First-principles data

Ag2BGaO4 (I-4, no. 82); DFT-r2SCAN; enthalpy of formation: -1.48 eV/atom
PtN2 (Pa-3); DFT-r2SCAN; enthalpy of formation: 0.35 eV/atom